Calculated properties

Task: estimate the optB88-vdW result for VFe3N (Pm-3m) (remark: doubtful).
Answer: density of states N(E) averaged over approximately E_F ± 0.2 eV 1.050 states/eV per atom, spin polarization around the Fermi energy -4.83 % and maximum site-projected spin moment 1.632 μB